## GeS2 in P42/nmc
HSE06+D3(BJ) results
calculated largest gap near EF: 2.357 eV
calculated gap between the highest occupied and lowest unoccupied levels: 2.357 eV
experimental value: GeS2 (amorphous): optical gap 3.07 eV (298 K, Tauc gap)